## cubic strontium zirconium trioxide
GW (G0W0 from PBE) results
computed bandgap energy: 4.9 eV

## Hf$_2$Nb$_2$TiC$_5$ (space group I4mm, tetragonal), pressure: 2 GPa
SCAN results
computed bandgap energy: 0.0 eV

## cubic caesium tin bromide, +0.8% isotropic strain within the (001) plane
DFT-HSE06 results
computed bandgap energy: 1.1 eV

## Ca2ZrTiO6 (space group I4/m), on the lattice of Sr2ZrTiO6
DFT-r2SCAN results
computed bandgap energy: 3.2 eV

## GaN (space group P63/mmc), started as P63/mmc
GW (G0W0 from PBEsol) results
computed bandgap energy: 2.1 eV
lab value: GaN (2H, P63mc): band gap 3.4 eV

## PbZnBiCl (space group P$\bar{6}$m2, hexagonal), -2% isotropic strain within the (0001) plane
rev-vdW-DF2 results
computed bandgap energy: 0.0 eV

## hafnium(IV) oxide (HfO$_2$) (space group Pca2$_1$, orthorhombic)
PBE0@PBE results
computed bandgap energy: 7.0 eV
lab value: HfO2 (amorphous): band gap 5.7 eV (electron energy loss spectroscopy)

## rubidium bisulfide (RbHS) (space group P2$_1$/m, monoclinic), fixed KHS cell
HSE06@PBE results
computed bandgap energy: 4.5 eV

## ordered ZnSe$_{0.5}$Te$_{0.5}$ (space group P3m1, trigonal)
WC results
computed bandgap energy: 0.3 eV
lab value: ZnSe0.5Te0.5 (alloy, F-43m): band gap 2.12 eV

## CdZnGeO4 (space group Imma), on the lattice of CdZnSiO4
DFT-PBEsol results
computed bandgap energy: 0.7 eV

## ordered Ti$_{0.5}$Hf$_{0.5}$O$_2$ (space group F$\bar{4}$3m, cubic), -0.5% isotropic strain within the (001) plane
DFT (LDA) results
computed bandgap energy: 4.1 eV
lab value: Ti0.5Hf0.5O2 (orthorhombic, Pbcn): optical gap 3.42 eV (film, as deposited, indirect allowed transition, XPS Hf:Ti 0.48:0.52, optical absorption)

## ordered BeTe$_{0.75}$Se$_{0.25}$ (space group P$\bar{4}$3m, cubic)
revTPSS results
computed bandgap energy: 2.0 eV